When a BaGaZn(11-20) slab (P6_3/mmc, no. 194) (t_film = 4.4 Å) is calculated with DFT-r2SCAN, the calculated VBM–CBM gap is 0.00 eV.
When a Cd2HgO3(010) slab (Imm2, no. 44) (t_film = 5.4 Å) is calculated with DFT-PBEsol, the electron affinity (EA) is 5.17 eV.
We ran DFT-r2SCAN on AgGa2LaRh (P4/nmm, no. 129) and found that its density of states within about 0.2 eV of the Fermi energy is 0.499 states/eV per atom.
When a CNO2Sc4(100) slab (I4/mmm, no. 139) (t_film = 4.5 Å) is calculated with DFT-r2SCAN, the work function φ is 2.11 eV.
When a Cr2W3(110) slab (P4/mmm, no. 123) (t_film = 4.3 Å) is calculated with DFT-r2SCAN, the calculated VBM–CBM gap is 0.00 eV.
We ran TASK on a neutral Ba vacancy in Ba2Bi2Se5 (P-3m1, no. 164) (supercell of 36 atoms) and found that its calculated width of the largest electronic gap close to E_F is 1.416 eV and its calculated E_LUMO − E_HOMO is 0.025 eV.
We ran DFT-PBEsol on a Ge substitutional on Sn (site 2 of 3) in AgCa2Sn4Zn3 (C222, no. 21) (on 1 of 12 sublattice sites) and found that its substitutional energy is 0.03 eV.
When CaO8Ti2W (C2/m, no. 12) is calculated with DFT-HSE06, the enthalpy of formation is -2.82 eV atom⁻¹.
When an OPb2Ti6(10-10) slab (P-3m1, no. 164) (t_film = 20.6 Å) is calculated with DFT-r2SCAN, the work function φ is 4.08 eV.
We ran DFT-r2SCAN on a Sc substitutional on Zn (site 2 of 2) in 4H-zinc sulphide (P6_3mc, no. 186) (on 1 of 16 sublattice sites) and found that its lattice constant a is 3.834 angstrom, its c-axis length is 12.55 angstrom, its average bond length at the dopant site (4 nearest neighbors) is 2.476 angstrom and its volumetric strain based on volume per atom is 2.029 %.
We ran DFT-HSE06 on CoHfInPt (R3m, no. 160) and found that its density of states within about 0.4 eV of the Fermi energy is 0.143 states/eV per atom and its highest spin moment of any atom is 1.859 Bohr magnetons.
We ran DFT-HSE06 on the (010) surface of RaAg2SnSe4 (I222) (11.3 Å film) and found that its E_vac − E_VBM is 5.88 eV.
We ran rev-vdW-DF2 on CuMg3Pd (Cmcm, no. 63) and found that its calculated VBM–CBM gap is 0.00 eV.
We ran DFT-r2SCAN on a Br substitutional on S (site 3 of 3) in AlLa3S7Ti (P6_3, no. 173) (on 1 of 14 sublattice sites) (remark: doubtful) and found that its DOS spin polarization near E_F is 38.54 %.
When CsFI (I4/mmm, no. 139) is calculated with mBEEF, the CBM effective mass is 1.29 m_e.
We ran DFT-r2SCAN on a L12-ordered CrPt3(311) slab (t_film = 3.5 Å) and found that its magnetic moment is 0.84 μB per atom.
We ran BEEF-vdW on neutral antisite Pt on the Cu sublattice in CuHfPt6 (P4/mmm, no. 123) (supercell of 32 atoms) and found that its density of states within about 0.4 eV of the Fermi energy is 0.819 states/eV per atom.
When In substituting for Sn in TlSn2Br5 (Fmmm) (1 in 8) is calculated with DFT (LDA) (remark: doubtful: it includes the strain energy of another functional's geometry), the substitutional energy is 0.79 eV.
We ran DFT (LDA) on an In2Sn7(10-10) slab (P-31m, no. 162) (t_film = 4.9 Å) (remark: doubtful: the cells may differ in a second way, such as a distortion that only some of them made, so their differences needn't come from the stated change) and found that its work function φ is 4.24 eV.
When the (010) surface of Fe2CoPt3 (Cmmm) (17.0 Å film) is calculated with DFT-r2SCAN, the density of states within about 0.2 eV of the Fermi energy is 0.610 states/eV per atom, the DOS spin polarization near E_F is -53.77 % and the highest spin moment of any atom is 3.420 Bohr magnetons.
We ran SOGGA on a sheet of AuF2 (Cmce) (2 layers) and found that its work function φ is 6.16 eV.
We ran DFT-PBEsol on a B2MoNi(010) slab (P2_1/m, no. 11) (t_film = 4.5 Å) and found that its surface energy per unit area is 3.49 J m-2.
We ran DFT-r2SCAN on a MgRh3V2(101) slab (P4/mmm, no. 123) (t_film = 10.9 Å) and found that its work function φ is 4.16 eV.
We ran DFT-HSE06 on a GaKSe2(001) slab (C2/c, no. 15) (t_film = 21.4 Å) and found that its surface energy per unit area is 0.30 J m-2.